First-principles data

Within r²SCAN+rVV10, tricarbonyl(1,3-cyclohexadiene)ruthenium adsorbed on bare Ru(0001) (associative (non-dissociative) adsorption at 0.99 nm⁻²) (remark: at best metastable, as a reacted form is lower in r2SCAN+rVV10) is found to have a shortest Ru–Ru adsorbate–surface bond of 2.76 Å, a length of the shortest adsorbate-to-surface C-Ru bond of 2.13 Å, a length of the shortest adsorbate-to-surface O-Ru bond of 2.13 Å, a maximum adsorption-induced C–O bond length change of 0.105 Å, a maximum adsorption-induced Ru–C bond length change of 0.082 Å and a largest C-C bond length change upon adsorption of -0.012 Å.